First-principles data

| Crystal | Space group | Case | Theory | Remark | Result |
|---|---|---|---|---|---|
| B2 Co1 O6 Sn1 | R-3 | Bi_Sn, substitution level 1/4 | r2SCAN+rVV10 | - | substitution energy E_sub 2.5 eV |
| V3Al2C | P4132 | B substituting for C, 1 in 4 | optB86b-vdW | doubtful: it includes the strain energy of another functional's geometry | substitution energy E_sub 0.6 eV |
| AlInV2O8 | C2/m | - | GAM | - | E_form -2.0 eV per atom |
| Rb2MgCl2I2 | I4/mmm | (100) surface, 12.7 Å film | WC | - | ionisation energy 5.3 eV |